Computed values

Nd₃AgSiS₇ (space group P6₃, #173) | r²SCAN (remark: without LO-TO splitting) | maximum zone-center phonon frequency (no LO-TO splitting): 552 cm^-1